{"compound": "Ti4NiRh", "space_group": "P4/mmm", "method": "DFT (r2SCAN)", "remark": "metallic, and in good metals electrons carry most of the heat", "B/G": 2.17, "compressional wave velocity [km/s]": 6.31, "transverse acoustic velocity [km/s]": 3.37, "average speed of sound [km/s]": 3.77, "θ_D [K]": 456, "minimum lattice contribution to the thermal conductivity [W/(m K)]": 1.2}
{"compound": "CsZnBP2O8", "space_group": "P-1", "method": "DFT (r2SCAN)", "B/G": 2.01, "compressional wave velocity [km/s]": 4.06, "transverse acoustic velocity [km/s]": 2.22, "average speed of sound [km/s]": 2.48, "θ_D [K]": 303, "minimum lattice contribution to the thermal conductivity [W/(m K)]": 0.80}
{"compound": "CuPtF6", "space_group": "P-1", "method": "DFT (r2SCAN)", "B/G": 2.25, "compressional wave velocity [km/s]": 3.37, "transverse acoustic velocity [km/s]": 1.78, "average speed of sound [km/s]": 1.99, "θ_D [K]": 258, "minimum lattice contribution to the thermal conductivity [W/(m K)]": 0.73}
{"compound": "Ca2Bi2O7", "space_group": "Imma", "method": "DFT (r2SCAN)", "B/G": 1.76, "compressional wave velocity [km/s]": 5.73, "transverse acoustic velocity [km/s]": 3.26, "average speed of sound [km/s]": 3.62, "θ_D [K]": 446, "minimum lattice contribution to the thermal conductivity [W/(m K)]": 1.2}
{"compound": "Sr2Au4ZnGa3", "space_group": "P-4m2", "method": "DFT (r2SCAN)", "remark": "metallic, and in good metals electrons carry most of the heat", "B/G": 3.93, "compressional wave velocity [km/s]": 3.29, "transverse acoustic velocity [km/s]": 1.43, "average speed of sound [km/s]": 1.62, "θ_D [K]": 174, "minimum lattice contribution to the thermal conductivity [W/(m K)]": 0.45}
{"compound": "Ca2TaIr4Ge3", "space_group": "P-4m2", "method": "DFT (r2SCAN)", "remark": "metallic, and in good metals electrons carry most of the heat", "B/G": 2.75, "compressional wave velocity [km/s]": 4.40, "transverse acoustic velocity [km/s]": 2.18, "average speed of sound [km/s]": 2.44, "θ_D [K]": 276, "minimum lattice contribution to the thermal conductivity [W/(m K)]": 0.70}
{"compound": "ordered Cd0.75Zn0.25O", "space_group": "P-43m", "method": "DFT (r2SCAN)", "B/G": 5.81, "compressional wave velocity [km/s]": 4.73, "transverse acoustic velocity [km/s]": 1.77, "average speed of sound [km/s]": 2.01, "θ_D [K]": 242, "minimum lattice contribution to the thermal conductivity [W/(m K)]": 0.75}
{"compound": "Sr3LaPd4", "space_group": "P4/mmm", "method": "DFT (r2SCAN)", "remark": "metallic, and in good metals electrons carry most of the heat", "B/G": 2.38, "compressional wave velocity [km/s]": 3.36, "transverse acoustic velocity [km/s]": 1.75, "average speed of sound [km/s]": 1.95, "θ_D [K]": 198, "minimum lattice contribution to the thermal conductivity [W/(m K)]": 0.44}